Computed values

- (010) Al3 Ga1 S6 surface (space group Cm), 5.4 Å film: PBEsol surface energy 0.43 J/m²
- quicklime (CaO), (001)-oriented surface, 19.4 Å film: PBEsol+D3(BJ) (remark: doubtful: it includes the strain energy of another functional's geometry) surface energy 1.16 J/m²; vs lab value: CaO (Fm-3m): mean surface energy 1.31 J/m² (heat of solution)
- (110) Ge1 La1 Pt1 surface (space group I4_1md), 4.6 Å film: PET-OMat-S (machine-learned potential) surface energy 0.90 J/m²
- (11-20) Al1 As3 Ga1 In1 surface (space group P3m1), 10.3 Å film: PBEsol surface energy 0.64 J/m²
- (110) half-Heusler ZrCoBi surface, 11.0 Å film: PBE surface energy 1.45 J/m²
- (001) rock-salt lanthanum antimonide surface (space group Fm-3m), 16.4 Å film: r2SCAN+D4 surface energy 0.62 J/m²
- PbSnSTe (space group R3m), (11-20) surface, 4.3 Å film: PET-MAD-S 1.6 (machine-learned potential) surface energy 0.15 J/m²
- (100) As1 B3 N2 surface (space group C2/m), 16.2 Å film: PBE surface energy 0.18 J/m²
- (100) As1 In2 N1 surface (space group Pmn2_1), 7.8 Å film: PBE surface energy 0.30 J/m²
- (001) α-Bi2Pd surface, 11.2 Å film: r²SCAN (remark: doubtful: it includes the strain energy of another functional's geometry) surface energy 0.40 J/m²
- (11-20) Mg2 S1 Se1 surface (space group P3m1), 8.3 Å film: PET-OMat-S (machine-learned potential) surface energy 0.44 J/m²
- (100) Ge2 La1 Pd2 surface (space group I4/mmm), 8.7 Å film: r²SCAN (remark: doubtful: it includes the strain energy of another functional's geometry) surface energy 1.24 J/m²
- In3GaAs2Sb2 (space group Cm), (010) surface, 8.8 Å film: PBEsol surface energy 0.49 J/m²
- TiB (space group Pnma), (001) surface, 9.1 Å film: PBEsol surface energy 3.40 J/m²
- nickel (Ni), (001)-oriented surface, 8.8 Å film: ADP (force field) surface energy 2.17 J/m²; vs lab value: Ni (Fm-3m): mean surface energy 1.9 J/m² (at high temperature, weighted wire creep)
- calcium diazenide (CaN2) (space group I4/mmm), (100)-oriented surface, 3.6 Å film: PBEsol (remark: doubtful: it includes the strain energy of another functional's geometry) surface energy 0.61 J/m²